Computed values

rev-vdW-DF2 gives the reaction Rh(MeCp)(chd)* + O* → Rh(MeCp)* + cyclo[CH(O)CHCH2CH2CHCH]* on Rh(211) (chd: 1,3-cyclohexadiene) (remark: the barrier may be too low, as DFT didn't follow the whole path; DFT didn't follow the whole path) a Rh-C distance in the transition state (breaking bond) of 3.15 Å, a C-O distance in the transition state (forming bond) of 1.70 Å, a magnitude of the transition state's imaginary frequency (rigid slab) of 548 cm-1, a net Bader charge on the adsorbate in the transition state of -0.60 e and a zero-point correction to the forward barrier of -0.12 eV. rev-vdW-DF2 gives the elementary step Rh(CH₃)Cl₂* → RhCl₂* + CH₃* on RhAl(110) with mixed Al/Rh termination a Rh-C distance in the transition state (breaking bond) of 2.28 Å, a magnitude of the transition state's imaginary frequency (rigid slab) of 143 cm-1, a net Bader charge on the adsorbate in the transition state of -1.58 e and a zero-point correction to the forward barrier of -0.06 eV.